{"formula": "In2GaAl3As6", "sg": "P1", "case": "Tl substituting for Al (site 2 of 3), 1 in 12", "xc": "HSE", "calculated largest eigenvalue gap in the neighborhood of the Fermi level [eV]": 1.325, "calculated gap between the highest occupied and lowest unoccupied levels [eV]": 1.325}
{"formula": "BaFe2B2O7", "sg": "R32", "case": "N substituting for O (2-fold site), 1 in 28", "xc": "r²SCAN", "remark": "not the ground state", "lattice parameter a [Å]": 5.154, "lattice constant c [Å]": 25.38, "average distance from the dopant site to its 2 nearest neighbors [Å]": 1.756, "ΔV_atom/V_atom [%]": -0.560}
{"formula": "CaSrBa2Se3S", "sg": "Pm, monoclinic", "xc": "r2SCAN-L", "directional harmonic mean hole mass ⟨1/mh*⟩⁻¹ [m₀]": 0.547}
{"formula": "Sc4Y", "sg": "I4/m, tetragonal", "case": "(110) surface plane, 5.2 Å film", "xc": "GGA-PBEsol", "electron work function [eV]": 3.05}
{"formula": "SiSn", "sg": "P-3m1", "case": "(10-10) surface, 3.7 Å film, hydrogen-capped", "xc": "DFT-LDA", "E_vac − E_CBM [eV]": 3.40}
{"formula": "Zn3Ni2Nb", "sg": "P4/mmm, tetragonal", "case": "(101) surface plane, 10.9 Å film", "xc": "DFT-LDA", "remark": "doubtful: it includes the strain energy of another functional's geometry", "surface energy σ [J/m²]": 2.77}
{"formula": "SnGe4C", "sg": "I-4m2, tetragonal", "case": "(100) surface plane, 7.6 Å film, hydrogen-capped", "xc": "HSE", "remark": "doubtful", "calculated Eg [eV]": 0.20}
{"formula": "IrNi3", "sg": "P4/mmm", "case": "(110) surface, 11.0 Å film", "xc": "r²SCAN", "average nearest-neighbour interatomic distance [Å]": 2.439, "separation of the film's two opposite outermost atomic planes [Å]": 9.227, "shortest interatomic contact [Å]": 2.375}
{"formula": "PdPt3Y2Ge4", "sg": "C222, orthorhombic", "case": "substitutional Ni on the Pt site (4-fold site), 1 in 9", "xc": "SevenNet-0 (machine-learned potential)", "energy of substitution [eV]": 0.53}
{"formula": "AlCoIrTa", "sg": "P4mm, tetragonal", "case": "neutral vacant Al site, 32-atom cell", "xc": "GGA-PBEsol", "electronic density of states near the Fermi level (within about 0.4 eV) [states/eV per atom]": 0.723}
{"formula": "Zr3GeO8", "sg": "I-42m, tetragonal", "case": "substitutional Ti on the Zr site (4-fold site), 1 in 6", "xc": "DD-RSH-CAM", "calculated largest eigenvalue gap in the neighborhood of the Fermi level [eV]": 6.087, "calculated gap between the highest occupied and lowest unoccupied levels [eV]": 6.087}
{"formula": "ZnCdO2", "sg": "Cm, monoclinic", "case": "neutral vacant Cd site (site 2 of 4), 32-atom cell", "xc": "r²SCAN", "total magnetic moment per cell [μ_B]": 1.969, "largest local spin magnetic moment μ_spin [μ_B]": 0.436}
{"formula": "Al9CuAgPt", "sg": "P4mm, tetragonal", "case": "neutral Pt-on-Cu antisite defect, 48-atom cell, from the pure elements", "xc": "GGA-PBEsol", "formation energy E_f [eV]": -1.71}
{"formula": "braggite Pt3PdS4", "case": "substitutional P on the S site, 1 in 16", "xc": "GGA-PBEsol", "energy of substitution [eV]": 0.51}
{"formula": "Zr5CaN6", "case": "film, in (010) orientation,, about 15 Å thick ({110} on the underlying cubic axes), with C for the outermost N", "xc": "GGA-PBEsol", "electronic density of states near the Fermi level (within about 0.2 eV) [states/eV per atom]": 0.402}
{"formula": "Pt2YGe2", "sg": "Cmme, orthorhombic", "case": "substitutional Zn on the Ge site (4-fold site), 1 in 12", "xc": "GGA-PBEsol", "electronic density of states near the Fermi level (within about 0.4 eV) [states/eV per atom]": 0.490}
{"formula": "Fe13Ge3", "sg": "Pm-3m, cubic", "case": "substitutional As on the Ge site, 1 in 6", "xc": "r²SCAN", "energy of substitution [eV]": 0.24}
{"formula": "Sn3Ge3Si", "sg": "Imm2", "case": "neutral Si interstitial, 28-atom cell, from the pure elements", "xc": "PET-MAD-S 1.6 (machine-learned potential)", "formation energy E_f [eV]": 2.58}
{"formula": "Zr4PN2", "sg": "Cmcm, orthorhombic", "case": "neutral vacant P site, 28-atom cell", "xc": "HSE", "electronic density of states near the Fermi level (within about 0.4 eV) [states/eV per atom]": 0.368}
{"formula": "Pt9CrNb2", "sg": "P4/mmm, tetragonal", "case": "neutral vacant Pt site (site 3 of 4), 24-atom cell, from the pure elements", "xc": "PET-OMat-S (machine-learned potential)", "formation energy E_f [eV]": 2.10}
{"formula": "In2Ag2MgBa", "sg": "C2/m, monoclinic", "case": "substitutional Rb on the Ba site, 1 in 4", "xc": "r2SCAN+SOC", "remark": "doubtful: it includes the strain energy of another functional's geometry", "energy of substitution [eV]": 1.24}
{"formula": "beta-cristobalite-type GeO2", "sg": "I-42d, tetragonal", "case": "(110) surface plane, 7.2 Å film", "xc": "SCAN", "remark": "doubtful: it includes the strain energy of another functional's geometry", "surface energy σ [J/m²]": 1.63}
{"formula": "NaH3O2", "sg": "Pbca, orthorhombic", "case": "freestanding sheet, 2 layers", "xc": "HSE06+D3", "E_vac − E_CBM [eV]": 0.90}
{"formula": "NdRbO2", "sg": "R-3m, rhombohedral", "case": "(11-20) surface plane, 3.6 Å film", "xc": "PBEsol+SOC", "net spin moment [μ_B/atom]": 0.74}
{"formula": "SnGe3Pb5C", "sg": "R3m", "xc": "DFT-LDA", "remark": "doubtful: it includes the strain energy of another functional's geometry", "E_form [eV per atom]": 0.52}
{"formula": "TaZrC2", "sg": "R-3m, rhombohedral", "case": "neutral vacant Ta site, 32-atom cell", "xc": "r²SCAN", "mean outward NN displacement Δr around the defect [Å]": 0.080, "displacement d_max of the most displaced host atom [Å]": 0.086}
{"formula": "NiScLaS3", "sg": "P21/m, monoclinic", "case": "neutral vacant S site (6-fold site), 24-atom cell", "xc": "r²SCAN", "remark": "doubtful", "total magnetic moment per cell [μ_B]": 0.148, "largest local spin magnetic moment μ_spin [μ_B]": 0.051}
{"formula": "Al2Mo", "sg": "Cmcm, orthorhombic", "case": "(001) surface plane, 5.5 Å film", "xc": "r²SCAN", "electron work function [eV]": 4.32}
{"formula": "CaHf3Pd12", "sg": "P4/mmm", "case": "neutral Hf vacancy (site 1 of 2), 32-atom cell", "xc": "r²SCAN", "mean outward NN displacement Δr around the defect [Å]": -0.024, "displacement d_max of the most displaced host atom [Å]": 0.209}
{"formula": "In3Ag5", "sg": "P3m1, trigonal", "case": "neutral vacant Ag site (site 2 of 5), 32-atom cell", "xc": "r²SCAN", "mean outward NN displacement Δr around the defect [Å]": -0.042, "displacement d_max of the most displaced host atom [Å]": 0.104}
{"formula": "IrSrBN", "sg": "P4/nmm, tetragonal", "case": "(100) surface plane, 5.6 Å film", "xc": "r2SCAN+SOC", "remark": "doubtful: it includes the strain energy of another functional's geometry", "surface energy σ [J/m²]": 1.65}
{"formula": "SnZn2Pd4Ge", "sg": "P4/mmm, tetragonal", "case": "substitutional Ni on the Zn site (8-fold site), 1 in 8", "xc": "GGA-PBEsol", "electronic density of states near the Fermi level (within about 0.4 eV) [states/eV per atom]": 0.427}